Calculations on a complex of substitutional Zn on the Ga site and substitutional Sn on the Ga site in β-Ga2O3 (C2/m) (charge +1, spin 1/2, on the Ga site with 4 O at a mean 1.84 Å and the Ga site with 6 O at a mean 2.00 Å, about Cs symmetry, nucleus: Ga with 6 O at 1.88 to 2.10 Å, 4.36 Å from the atom with the most spin, mean of 2 alike) with r2SCAN on HSE06 geometries (remark: the isotropic part lacks core polarization; in a test radical the isotropic part was over 25% off the all-electron value) yield an A_iso(⁶⁹Ga) of -7.29 MHz and a ⁶⁹Ga anisotropic hyperfine parameter b (A∥ = a + 2b) of 0.61 MHz.

Calculations on substitutional Ag on the Ga site in GaN (charge -1, spin 1/2, about C3v symmetry, nucleus: Ga with 4 N at 1.88 to 1.96 Å, 3.87 Å from the atom with the most spin, mean of 6 alike) with DD-PBE0 on HSE06 geometries (remark: the isotropic part lacks core polarization) yield an A_iso(⁶⁹Ga) of -6.91 MHz and a ⁶⁹Ga anisotropic hyperfine parameter b (A∥ = a + 2b) of 0.32 MHz.

With PBEsol on HSE06 geometries, we obtain for substitutional Hf on the Ga site in GaP (charge 0, spin 1/2, about D2 symmetry, nucleus: Ga with 4 P at 2.35 to 2.36 Å, 3.9 Å from the atom with the most spin, mean of 4 alike, the lower in isotropic coupling's size of 2 such) (remark: the isotropic part lacks core polarization) an A_iso(⁶⁹Ga) of 26.5 MHz and a ⁶⁹Ga anisotropic hyperfine parameter b (A∥ = a + 2b) of 0.29 MHz.

With DD-PBE0 on HSE06 geometries, we obtain for a complex of the H interstitial and substitutional S on the As site in GaAs (charge +1, spin 1/2, about C3v symmetry, nucleus: Ga with 1 H at 1.76 Å and 3 As at 2.42 Å, 3.36 Å from the atom with the most spin) (remark: this charge is never the stable one; the isotropic part lacks core polarization) an A_iso(⁶⁹Ga) of 399 MHz and a ⁶⁹Ga anisotropic hyperfine parameter b (A∥ = a + 2b) of 83.7 MHz.